Ca₂SnO₄ in Pbam, #55 / PBEsol / direction-averaged optical dielectric constant 4.012 / polarization-averaged long-wavelength refractive index 2.003
MgCd₅ZnTe₇ in R3m, #160 / r²SCAN+rVV10 / mh* (harmonic average over directions) 0.271 m_e
SbAsO₄ in I4₁/a, #88 / r²SCAN+rVV10 / average electron effective mass 0.57 m_e
orthorhombic perovskite SrZrO₃ in Pnma, #62, -1% biaxial strain in the (001) plane / PET-OMat-S (machine-learned potential) / strain energy per atom 2.389 meV atom⁻¹ / ⟨σ∥⟩ (tension positive) -2.717 GPa
ScIrPtSn in I4̄m2, #119 / r2SCAN / mass density 13.53 g/cm3 / mean nearest-neighbour (NN) spacing 2.846 angstrom / cell length a 4.189 angstrom / cell parameter along the c axis 7.705 angstrom / mean bond length between the Ir site and its 12 nearest neighbours 2.885 angstrom
SrLiO₂ in P4/mmm, #123 / HSEsol+SOC / density of states N(E) averaged over approximately EF ± 0.2 eV 0.595 states/eV per atom / Fermi-surface average of vF 3.300 10⁵ m/s
ScAlN₂ in C2/m, #12, -1% uniaxial strain along [100] / r2SCAN / maximum distance from Sc to its first-shell neighbors 2.273 angstrom / mean transverse strain ε_trans 0.170 %
Mg₂YAs₂ in P3̄m1, #164 / MS-PBEl / formation energy per atom -0.90 eV/atom